{"formula": "cyclo-CCCH2CH2CCCH2CH adsorbed on Ir(100)", "xc": "rev-vdW-DF2", "remark": "this method missed its lab check", "formation energy (reference species: CH4(g), H2(g)) [eV]": 6.33}